Computed values

Q: What does DFT (r2SCAN) give for BaRhIn3Sn [Pmma]?
A: The V<sub>zz</sub>(Ba) is -5.33 ×10²¹ V/m², the quadrupole asymmetry parameter for barium is 0.39, the size of the Ba NMR quadrupolar coupling C<sub>Q</sub> is 30.4 MHz, the highest NQR transition frequency for Ba is 15.6 MHz, the V<sub>zz</sub>(Rh) is -1.42 ×10²¹ V/m² and the quadrupole asymmetry parameter for rhodium is 0.44.

Task: estimate the DFT (r2SCAN) result for YMg2Pd4Sn [R-3m].
Answer: NN Pd–Sn separation 2.71 Å, NN Mg–Pd separation 2.72 Å and NN Y–Pd separation 2.88 Å

Q: What does DFT (r2SCAN) give for Fe<sub>3</sub>B [#63]?
A: The log-log slope of magnetic moment versus volume is 0.67 and the bulk modulus is 210 GPa.

Task: estimate the DFT (r2SCAN) result for L21 Cu<sub>2</sub>ZrIn.
Answer: λ at the reflectance dip 520 nm and reflectance at the dip minimum 36 %

Task: estimate the DFT (r2SCAN) result for Pd<sub>6</sub>Au<sub>2</sub>Si [#38].
Answer: cell volume per atom 15 A^3/atom

Q: What does DFT (r2SCAN) give for Cr<sub>3</sub>GaCN [#164]?
A: The enthalpy of formation is -0.3 eV atom⁻¹.

Task: estimate the r2SCAN shifted to the HSE06 gap result for Cs2B12Cl12 [R-3].
Answer: refractive index at 589 nm (E ⊥ c) 1.73 and n (E ∥ c, λ = 589 nm) 1.72

Task: estimate the DFT (r2SCAN) result for MoFePt<sub>4</sub> [#12].
Answer: cell volume per atom 15 A^3/atom